Ir7Sn [Fm-3m, No. 225] | DFT (PBEsol) | G_Hill 192.8 GPa | polycrystalline Young's modulus (Hill) 486.3 GPa | elastic stiffness coefficient c11 536.9 GPa | elastic stiffness coefficient c12 241.0 GPa | elastic stiffness coefficient c44 230.1 GPa | polycrystalline Poisson's ratio ν (Hill average) 0.261
Au3AsTe3 [R3m], on the lattice of Tl3AsTe3 | HSE06 hybrid DFT | theoretical energy gap 0.00 eV
CClN [Pmmn, No. 59], at p = 3 GPa | HSE06+D3 | theoretical energy gap 6.73 eV
Rh2CoCuAl4 [R-3m, No. 166] | HSE06 hybrid DFT | ΔEf -0.79 eV atom⁻¹
cubic pyrochlore Pb2Ta2O7 | DD-RSH-CAM | theoretical lowest direct band-gap energy E_dir 2.809 eV
Ir5Ni7 [P3m1, No. 156] | DFT (PBEsol) | density ρ 15.52 g/cm³ | nearest-neighbor distance averaged over all atoms 2.507 Å | unit-cell edge length a 2.639 Å | c 24.33 Å | mean distance d_avg of the 12 nearest atoms from the Ni site 2.572 Å
Pb3MgSe4 [R-3m, No. 166], -1.5% axial strain in the [1-100] direction | r2SCAN meta-GGA | V/N 27.0 Å³/atom
MoTi3NiSi7 [Pmm2, No. 25] | r2SCAN meta-GGA | V/N 15.2 Å³/atom
Mn2CoSi3 [Cmmm], +3% uniaxial strain along [100] | r2SCAN meta-GGA (remark: doubtful: the average over energy may be far from the value at the Fermi level itself, and can even change the other way) | DOS near EF (about ±0.4 eV) 0.373 states/eV per atom
VMnIrCo [Pmmm, No. 47] | DFT (PBEsol) | lowest ω_opt(Γ) (< 0 if imaginary) 154.9 cm-1
PbSiGe2 [Pmm2, No. 25], (001)-plane biaxial strain: -0.75% | PET-OMat-S (machine-learned potential) | V/N 27.1 Å³/atom
HfZrSnTe6 [P3m1, No. 156], (11-20)-plane biaxial strain: +0.8% | r²SCAN+rVV10 | lattice strain Δd/d0 of the (11-20) planes -0.330 %